DFT results

DFT-r2SCAN gives VRh5Al4 in P4/mmm a field gradient Vzz (V) of 1.21 ×10²¹ V/m², a field gradient's asymmetry (V) of 0.04, a quadrupole coupling size (V) of 1.52 MHz and a highest NQR line (V) of 0.325 MHz.
DFT-r2SCAN predicts that Y2IrB6 in Pbam has a nearest neighbours (B–B) of 1.74 Å, a nearest neighbours (Ir–B) of 2.35 Å and a nearest neighbours (Y–B) of 2.62 Å.
r²SCAN+rVV10 gives TlBaAsS4 in P21/m an electrons per atom (filled shells, Tl 6s) of 1.9, a band centre from the valence band top (filled shells, Tl 6s) of -3.58 eV, an electrons per atom (filled shells, Tl 6p) of 0.9, an electrons per atom (filled shells, Ba 5p) of 6.0, a band centre from the valence band top (filled shells, Ba 5p) of -11.78 eV and an electrons per atom (filled shells, As 4s) of 1.4.
DFT-r2SCAN gives CaMgPd2In4 in Amm2 an elastic constant (C11) of 98.9 GPa, an elastic constant (C12) of 66.5 GPa, an elastic constant (C13) of 57.4 GPa, an elastic constant (C22) of 99.8 GPa, an elastic constant (C23) of 55.1 GPa and an elastic constant (C33) of 101 GPa.
r²SCAN+U shifted to the HSE06 gap predicts that MgVSiO5 in P1 has an onset of direct absorption at 1 per μm of 3.23 eV, a calculated onset above band gap of 0.29 eV, an onset of direct absorption at 10 per μm of 4.79 eV, a direct absorption at 589 nm of 0.00 per μm and an efficiency of an ideal solar cell 0.5 μm thick by direct absorption of 2.6 %.
r²SCAN+rVV10 gives Ca7SeCl12 in R-3 a formation energy of -2.72 eV/atom.
DFT-r2SCAN predicts that BaZnAs2O7 in P21/c has an electrons per atom (filled shells, Ba 5p) of 5.9, a band centre from the valence band top (filled shells, Ba 5p) of -9.77 eV, an electrons per atom (filled shells, Zn 3d) of 9.9, a band centre from the valence band top (filled shells, Zn 3d) of -3.86 eV, an electrons per atom (filled shells, As 4s) of 0.5 and a band centre from the valence band top (filled shells, As 4s) of -8.41 eV.
DFT-r2SCAN predicts that LaCe3Y2N6 in C2/m has a calculated band gap of 0.00 eV.
r²SCAN+U+rVV10 predicts that VF4 in Pbam has a mean electron effective mass of 27.00 m_e.
r²SCAN+rVV10 shifted to the HSE06 gap predicts that BaPbCl4 in P4/mmm has a refractive index at 589 nm (across c) of 1.94 and a refractive index at 589 nm (along c) of 1.93.
r²SCAN shifted to the HSE06 gap gives Cu2MgSiSe3S in Cm a calculated onset above band gap of 0.08 eV, an onset of direct absorption at 10 per μm of 3.18 eV, a direct absorption at 589 nm of 0.00 per μm and an efficiency of an ideal solar cell 0.5 μm thick by direct absorption of 15.4 %.
r²SCAN+rVV10 gives Na3GeTe3 in P21/c an electrons per atom (filled shells, Ge 4s) of 1.4, a band centre from the valence band top (filled shells, Ge 4s) of -8.82 eV, an electrons per atom (filled shells, Ge 4p) of 2.5, an electrons per atom (filled shells, Te 5s) of 1.8, a band centre from the valence band top (filled shells, Te 5s) of -10.05 eV and an electrons per atom (filled shells, Te 5p) of 4.8.
r²SCAN+rVV10 gives Cs6Au3HBr2 in C2/m a formation energy of -0.81 eV/atom.
DFT-r2SCAN predicts that K2V8O21 in C2/m has a density of 3.44 g/cm³.
r²SCAN+rVV10 gives C9H9F3N4O4 in P-1 an electron density of states mass of 9.3 m_e, an effective density of conduction states at 300 K of 7.1e+20 per cm³, a distance to the next conduction band of 0.01 eV, a hole mass of 8.6 m_e, a hole density of states mass of 6.6 m_e and an effective density of valence states at 300 K of 4.3e+20 per cm³.
DFT-r2SCAN predicts that Cu4AuAl in C2/m has an interband ε2 (3 eV) of 9.1 and an interband ε2 (5 eV) of 5.1.